Simulation summary

Bi7SbS12 in No. 6 by rev-vdW-DF2 → electron effective mass m* 0.43 m_e
W2Mo2Ni in P1, -0.75% biaxial strain in the (001) plane by r²SCAN → maximum distance from W to its first-shell neighbors 3.180 Å, relative change in the (001) interplanar spacing 1.026 %
V7Cu in No. 139 by GGA-PBEsol (remark: without LO-TO splitting) → ω_max(Γ) 305 cm⁻¹
CoGeOS in No. 129 by r²SCAN+rVV10 → electronic density of states near the Fermi level (within about 0.2 eV) 0.458 states/eV per atom
ordered Rb2Na0.5Li0.5BP2 in No. 8, in the unit cell of K4NaLiB2P4 by GW (G0W0@HSE06) → calculated E_gap 3.23 eV
Ti4Ru5Al in No. 123 by SevenNet-l3i5 (machine-learned potential) → formation energy from the elements -0.79 eV per atom
PtNi5 in No. 189 by EAM (force field) (remark: without LO-TO splitting) → ω_max(Γ) 304 cm⁻¹
RuCu3Al8 in No. 21 by GGA-PBEsol → V/N 14.8 Å³/atom
HfOSe in P4/nmm, -2.25% biaxial strain in the (110) plane by GGA-PBEsol → V/N 13.9 Å³/atom
LaAuCu2 in No. 63 by r²SCAN+D4 (remark: doubtful: it includes the strain energy of another functional's geometry) → ΔE relative to Amm2 2.23 meV/atom
V4Re3 in No. 139 by GGA-PBEsol → formation energy from the elements -0.29 eV per atom
HfZn3Ga3 in No. 166 by PET-MAD-S 1.6 (machine-learned potential) → bulk modulus B 84 GPa
NbRu3 in I4/mmm, -3.6% uniaxial strain along [001] by MS1 → V/N 14.3 Å³/atom
tetragonal CrB, external pressure of 5 GPa by r²SCAN → electronic density of states near the Fermi level (within about 0.2 eV) 0.484 states/eV per atom
Pd6BiTe2 in I4mm by GGA-PBEsol → lowest ω_opt(Γ) (< 0 if imaginary) 45.94 cm⁻¹
FeCoPtNi5 in No. 25 by r²SCAN (remark: doubtful: it includes the strain energy of another functional's geometry) → formation energy from the elements -0.09 eV per atom
ordered Mg0.125Cd0.5Zn0.375Te in No. 156 by PET-MAD-S 1.6 (machine-learned potential) (remark: without LO-TO splitting) → ω_max(Γ) 278 cm⁻¹
ZnMn2CrO6 in No. 146, (0001) plane strained biaxially by +1.5%, remaining dimensions unchanged by SOGGA11 → magnetization M 0.40 μ_B/atom
MnRh2Ga in Fm-3m by rSCAN → magnetization M 1.07 μ_B/atom
Cu2ZnGeSTe3 in Amm2, at 6 GPa by r²SCAN → V/N 22.9 Å³/atom
C20H10N2 in No. 2, external pressure of 2 GPa by rVV10 → electron effective mass m* 2.36 m_e
RuNi4Al5 in No. 156, external pressure of 2 GPa by r²SCAN+rVV10 → V/N 12.6 Å³/atom
C4H3BrN2 in P21/c, at 4 GPa by r²SCAN+D3(BJ) → maximum distance from N to its first-shell neighbors 1.332 Å, relative volume change -16.66 %
NaHSe in No. 40 by rev-vdW-DF2 → bulk modulus B 10 GPa
Ba2PBr in R-3m by HSE (remark: doubtful: two programs disagree under PBEsol) → unit-cell parameter c 23.70 Å [experimental value: a = 4.67, c = 23.38 Å (anti-α-NaFeO2 type)]
AgZn2GaO4 in No. 40 by SevenNet-0 (machine-learned potential) → bulk modulus B 114 GPa
Li5HF4 in No. 166, (0001) biaxial strain, ε = +4.5% by r²SCAN → electron effective mass m* 0.76 m_e
LaScAg2Cd2As4 in No. 156, in the unit cell of LaScAg2Cd2P4 by r²SCAN → directionally averaged hole effective mass (harmonic mean) 0.165 m_e
In5BAlP7 in No. 160 by r²SCAN (remark: doubtful: the gap is so narrow that the bands may be crossed or inverted) → calculated lowest direct band-gap energy E_dir 0.111 eV
RbSrRhF6 in No. 216 by r²SCAN (remark: doubtful) → directionally averaged hole effective mass (harmonic mean) 5.460 m_e
C8H26Al2N4 in No. 2, external pressure of 3 GPa by evGW0@r²SCAN → calculated lowest direct band-gap energy E_dir 6.554 eV
ordered Zr0.5Ti0.5Se1.5Te0.5 in No. 8, (100) biaxial strain, ε = -3% by r²SCAN+rVV10 → V/N 24.3 Å³/atom